Crystal & System & Method & Remark & Arrhenius activation energy of the surface reaction starting from the adsorbed state at 250 °C [eV] & log10 of the first-order rate constant for reaction of the adsorbed species, in s⁻¹, at 250 °C & log10 of the reactive sticking coefficient at 250 °C \\
\hline
a-HfO2 (6.7 OH/nm²) & reaction O-H* + HfCl4 → O-HfCl3* + HCl at a full inhibitor layer of benzoic acid (bound by PhCOOH + OH* → C7H5O2* + H2O; 5.0 per nm²), less one molecule per cell,, in-plane cell area 1.19 nm², pressure of the gas 10 Pa & transition-state theory on optB88-vdW//r2SCAN+rVV10 & not checked against measurements; a higher saddle may lie on the way; a surface atom is drawn up, over an unknown barrier; an unconfirmed saddle; one patch of a glass that a learned potential made; the inhibitors move aside, over an unknown barrier; with estimated vibrations & 0.73 & 5.1 & -5.9 \\